Simulation summary

1. Li2Al2W3TeO16 (P2): DFT-r2SCAN electronic dielectric permittivity εel (r2SCAN meta-GGA) 4.33
2. LaCuI4 (P4/nbm): DFT-r2SCAN electronic dielectric permittivity εel (r2SCAN meta-GGA) 5.05